Computed values

We ran HSE on isolated F adatom on an unsupported 1T-ZrS2 monolayer (remark: such sites, shapes and spins missed their lab check) and found that its height of the F atom above the sheet's outer atomic plane (charge +1) is 1.47 Å, its Bader charge of the F atom (charge +1) is -0.67 e, its net spin moment (charge -1) is 0.0 μB, its distance from the F atom to its nearest neighbour, Zr (charge -1) is 1.92 Å, its height of the F atom above the sheet's outer atomic plane (charge -1) is 1.26 Å and its Bader charge of the F atom (charge -1) is -0.70 e.